Computed values

Within HISS, the Si-site vacancy in the interface region of SiO2 on a 4H-SiC(1-100) substrate (4H-SiC side of interface 1, depth 5.5 Å, site with 4 C neighbors) (remark: one site in one model; the same calculation in HSE06 missed its lab check) is found to have an effective correlation energy U_eff at charge state -2 of 0.40 eV and an effective correlation energy U_eff at charge state -3 of 0.50 eV.
A C atom (bonded to H and 2 C; one of 3 alike) of intact adsorbed pyridine on bare, unpassivated (110) In0.5Ga0.5As (surface concentration Γ = 0.69 nm⁻²) was studied in HSE06 ΔSCF on r2SCAN+rVV10 geometries (remark: its lab check passed, but had no case like this; the alloy is an ordered stand-in; less sure, as electrons probably drifted into a level that the hole pulls down), where its C 1s core ionization energy (relative to the vacuum level of the surface with no adsorbate, calibrated using one experimental peak) equals 290.41 eV.
One NH3 molecule in As2Se3 (amorphous) (at the saddle point of the hop through one cell's limiting aperture, centered 1.48 Å from the closest atom of the undeformed glass, nearest contact H–Se 2.31 Å) was studied in r2SCAN+rVV10 (remark: a learned potential made the glass; one of the path's saddles is unconfirmed, so the barrier may be too low; a lower path may be missing), where its guest harm. vib. freq. (highest, glass fixed) equals 3550 cm-1, its 2nd highest harmonic normal-mode frequency of the gas species with the glass network fixed equals 3490 cm-1, its harmonic vibrational frequency of the guest's 3rd highest mode with the glass atoms frozen equals 3370 cm-1, its guest harm. vib. freq. (4th highest, glass fixed) equals 1620 cm-1, its guest harm. vib. freq. (5th highest, glass fixed) equals 1590 cm-1 and its guest harm. vib. freq. (6th highest, glass fixed) equals 1030 cm-1.
the aqueous cleavage of the Si-N bond of Si(NH2)2(OH)-N(SiH3)2 (a cluster model of silicon nitride) by F⁻ with NH4⁺ (3 further explicit waters, etchant at 1 mol/L, its parts already together, associative path) was studied in ωB97M-V/SMD//B3LYP-D4 (remark: this method missed its lab check), where its electronic energy ΔE of the third reaction intermediate (adduct) measured from the separated reactants equals -112.7 kJ mol⁻¹, its electronic energy of TS4 relative to separated reactants, 2 H transfers equals -23.3 kJ mol⁻¹, its electronic energy of the adduct formed as the fourth intermediate, taking the reactants at infinite separation as zero equals -41.5 kJ mol⁻¹, its E_el(TS5, Si–N cleavage) − E_el(separated reactants) equals -36.7 kJ mol⁻¹ and its relative electronic energy of the product complex (separated reactants set to zero) equals -104.4 kJ mol⁻¹.
Within DFT (r2SCAN), a Zn atom (bonded to 4 O; 3.61 Å from the defect) at interstitial H (charge -1; as H on metal; nearest metals Zn at 1.7 Å, Zn at 1.9 Å, Zn at 2.5 Å, Zn at 2.8 Å and Zn at 3.1 Å) in amorphous 2:1:3 indium-gallium-zinc oxide (remark: such values missed their lab check; a learned potential made the glass; usually not the lowest form at this charge; includes a lasting rearrangement of the glass; the sign means little, as η is near 1) is found to have a ⁶⁷Zn NMR quadrupolar coupling parameter C_Q of 22.8 MHz and an EFG tensor asymmetry of 0.91.
Within r2SCAN+rVV10, the antipolar Pbca phase of Hf0.5Zr0.5O2 with Ba substituted on 3.12% of the cation sites and 1.56% of the O sites vacant for charge compensation (polar-phase (111) in-plane lattice, ε_∥ = +2%, this phase in its lowest-energy epitaxial orientation, single quasirandom Zr16Hf15BaO63 supercell) is found to have an ECN of O of 3.3 and an average bond length of O of 2.150 Å.
Mn on Ga's site in zinc-blende GaSb in F-43m (charge -1, 5 unpaired electrons, no free-carrier scattering, 1e20 defects/cm³, 300 K, relaxation-time approximation) was studied in PBEsol (partly with r2SCAN force constants) + T-matrix and Boltzmann transport (remark: the same calculation in r2SCAN missed its lab check on dopants that give free carriers; the defect's scattering is probably a little low; leaves out scattering by the defect's spin or reorientation; the host's gap nearly or wholly closes in this functional), where its phonon frequency f_50 at 50% of the accumulated κ_ph equals 0.96 THz and its phonon mean free path (MFP) at which cumulative κ reaches 50% of the total equals 320 nm.
Within DFT (r2SCAN), a Ga atom (bonded to 4 O at 1.82 to 1.89 Å) (the higher in coupling of 2 such) in amorphous oxide of Ga and Zn in the atomic ratio 1:1 (quenched structure 7, no defects) (remark: such values missed their lab check; a learned potential made the glass) is found to have a ⁷¹Ga C_Q of -12.8 MHz and an EFG tensor asymmetry of 0.22.